Computed values

Ga4Pt3MgCa2 (P-4m2) | DFT (r2SCAN) (remark: metallic, and in good metals electrons carry most of the heat) | B/G 4.31 | longitudinal wave speed cL 3.85 km/s | shear wave velocity 1.62 km/s | mean sound velocity vm 1.83 km/s | ΘD 203 K | minimal lattice thermal conductivity (k_min) 0.55 W/mK
In3TeSe3 (R-3) | r²SCAN+rVV10 (remark: metallic, and in good metals electrons carry most of the heat) | B/G 2.09 | longitudinal wave speed cL 3.04 km/s | shear wave velocity 1.64 km/s | mean sound velocity vm 1.83 km/s | ΘD 176 K | minimal lattice thermal conductivity (k_min) 0.37 W/mK
ZrTaB3 (Cmcm) | DFT (r2SCAN) (remark: metallic, and in good metals electrons carry most of the heat) | B/G 1.17 | longitudinal wave speed cL 7.77 km/s | shear wave velocity 4.91 km/s | mean sound velocity vm 5.41 km/s | ΘD 732 K | minimal lattice thermal conductivity (k_min) 2.0 W/mK
MnP4O11 (P21/c) | r²SCAN+U | B/G 1.39 | longitudinal wave speed cL 5.21 km/s | shear wave velocity 3.15 km/s | mean sound velocity vm 3.49 km/s | ΘD 432 K | minimal lattice thermal conductivity (k_min) 1.1 W/mK
BiZr3N (Cmcm) | DFT (r2SCAN) (remark: metallic, and in good metals electrons carry most of the heat) | B/G 2.45 | longitudinal wave speed cL 4.82 km/s | shear wave velocity 2.48 km/s | mean sound velocity vm 2.78 km/s | ΘD 310 K | minimal lattice thermal conductivity (k_min) 0.77 W/mK
AgNa3Cl4 (I4/mmm) | DFT (r2SCAN) | B/G 2.10 | longitudinal wave speed cL 4.16 km/s | shear wave velocity 2.24 km/s | mean sound velocity vm 2.50 km/s | ΘD 267 K | minimal lattice thermal conductivity (k_min) 0.62 W/mK
Ag5Ca3 (P-62m) | DFT (r2SCAN) (remark: metallic, and in good metals electrons carry most of the heat) | B/G 2.50 | longitudinal wave speed cL 3.64 km/s | shear wave velocity 1.86 km/s | mean sound velocity vm 2.08 km/s | ΘD 215 K | minimal lattice thermal conductivity (k_min) 0.49 W/mK
Cs2MnSO4F3 (P21/c) | r²SCAN+U | B/G 2.35 | longitudinal wave speed cL 3.41 km/s | shear wave velocity 1.78 km/s | mean sound velocity vm 1.99 km/s | ΘD 225 K | minimal lattice thermal conductivity (k_min) 0.56 W/mK
YBiTe3 (P21/m) | r²SCAN+rVV10 | B/G 1.83 | longitudinal wave speed cL 2.77 km/s | shear wave velocity 1.56 km/s | mean sound velocity vm 1.74 km/s | ΘD 157 K | minimal lattice thermal conductivity (k_min) 0.30 W/mK
Mn2YCaO6 (Pmn21) | r²SCAN+U (remark: metallic, and in good metals electrons carry most of the heat) | B/G 2.40 | longitudinal wave speed cL 7.53 km/s | shear wave velocity 3.90 km/s | mean sound velocity vm 4.36 km/s | ΘD 588 K | minimal lattice thermal conductivity (k_min) 1.7 W/mK
Mg4AgAu5 (P4/mmm) | DFT (r2SCAN) (remark: metallic, and in good metals electrons carry most of the heat) | B/G 3.48 | longitudinal wave speed cL 3.45 km/s | shear wave velocity 1.57 km/s | mean sound velocity vm 1.77 km/s | ΘD 204 K | minimal lattice thermal conductivity (k_min) 0.55 W/mK
Cu2Zr3Si4 (C2/m) | DFT (r2SCAN) (remark: metallic, and in good metals electrons carry most of the heat) | B/G 1.77 | longitudinal wave speed cL 6.62 km/s | shear wave velocity 3.76 km/s | mean sound velocity vm 4.18 km/s | ΘD 497 K | minimal lattice thermal conductivity (k_min) 1.3 W/mK
Pb3Zr5Se (P63/mcm) | DFT (r2SCAN) (remark: metallic, and in good metals electrons carry most of the heat) | B/G 1.73 | longitudinal wave speed cL 4.52 km/s | shear wave velocity 2.58 km/s | mean sound velocity vm 2.87 km/s | ΘD 303 K | minimal lattice thermal conductivity (k_min) 0.68 W/mK
ZnPdHfMg (F-43m) | DFT (r2SCAN) (remark: metallic, and in good metals electrons carry most of the heat) | B/G 2.59 | longitudinal wave speed cL 4.42 km/s | shear wave velocity 2.23 km/s | mean sound velocity vm 2.50 km/s | ΘD 290 K | minimal lattice thermal conductivity (k_min) 0.75 W/mK
Zn3MnSe4 (P-43m) | DFT (r2SCAN) | B/G 2.47 | longitudinal wave speed cL 4.34 km/s | shear wave velocity 2.22 km/s | mean sound velocity vm 2.49 km/s | ΘD 259 K | minimal lattice thermal conductivity (k_min) 0.60 W/mK
FeMn2O4 (I41/amd) | r²SCAN+U | B/G 2.73 | longitudinal wave speed cL 6.70 km/s | shear wave velocity 3.33 km/s | mean sound velocity vm 3.73 km/s | ΘD 499 K | minimal lattice thermal conductivity (k_min) 1.5 W/mK